Simulation summary

## near-interface Ge dangling bond with three Ge back-bonds at SiO₂/Ge(001), 0.7 Å into the Ge from interface 1, total charge 0, reaction: Ge• + HCl → Ge-Cl + H
r2SCAN+rVV10 results
remark: one path at one site in one model; the released atom ends up bonded, not free; an end point may not be fully relaxed; not checked against measurements
final-state energy on the reaction path, measured from the unreacted neutral dangling bond and isolated HCl: -0.07 eV